LuCuS2 (P3m1, trigonal) by HSE06 hybrid DFT → formation enthalpy -1.55 eV per atom
LaYTa2(PO4)4(SO4)2 (P1, triclinic) by HSE06 hybrid DFT → formation enthalpy -2.51 eV per atom
LaNiRuGe2 (I-4m2, tetragonal) by r2SCAN meta-GGA → formation enthalpy -0.68 eV per atom
CdSnSbAs (Cc, monoclinic) by r2SCAN meta-GGA → formation enthalpy -0.14 eV per atom
Ca4AuCd3 (Pmm2, orthorhombic) by r2SCAN meta-GGA → formation enthalpy -0.45 eV per atom
GeSiS4 (P21/c, monoclinic) by r2SCAN meta-GGA → formation enthalpy -0.58 eV per atom
LiPdSn2 (R3m, rhombohedral) by r2SCAN+rVV10 → formation enthalpy -0.42 eV per atom
Ca2Rh3Si5 (C2/c) by r2SCAN meta-GGA → formation enthalpy -0.84 eV per atom
PtSnO4 (P2/m, monoclinic) by r2SCAN meta-GGA → formation enthalpy -1.22 eV per atom
Ba2FeGe2O7 (P-421m, tetragonal) by r2SCAN meta-GGA → formation enthalpy -2.31 eV per atom
IGZO (Cmcm, orthorhombic) by r2SCAN meta-GGA → formation enthalpy -1.84 eV per atom
Pb2CdO2I2 (C2/m) by r2SCAN+rVV10 → formation enthalpy -1.10 eV per atom
Y11Al20MoO48 (F222, orthorhombic) by r2SCAN meta-GGA → formation enthalpy -3.48 eV per atom
Ca35TaN12Te18 (P1, triclinic) by r2SCAN+rVV10 → formation enthalpy -1.52 eV per atom
ScNi3Ge2 (C2/m, monoclinic) by r2SCAN meta-GGA → formation enthalpy -0.57 eV per atom
Mg2TeCl2 (R-3m) by HSE06+D3 → formation enthalpy -1.59 eV per atom
Cu7Ti10S20 (Cm) by r2SCAN+rVV10 → formation enthalpy -1.25 eV per atom
Rb2NaSbCl6 (Fm-3m) by r2SCAN+rVV10 → formation enthalpy -1.80 eV per atom
HgIn2O4 (Fd-3m, cubic) by r2SCAN meta-GGA → formation enthalpy -1.42 eV per atom
pyrochlore Cd2Ir2O7 by r2SCAN+rVV10 → formation enthalpy -1.09 eV per atom
SrAu5Cd (I-4m2, tetragonal) by r2SCAN meta-GGA → formation enthalpy -0.46 eV per atom
AuSb4Te7 (P-3m1, trigonal) by r2SCAN+D4 → formation enthalpy -0.10 eV per atom
Gd2RuCd (P4/mmm) by r2SCAN meta-GGA → formation enthalpy -0.34 eV per atom
Cr5Ga (Cmmm) by r2SCAN meta-GGA → formation enthalpy -0.03 eV per atom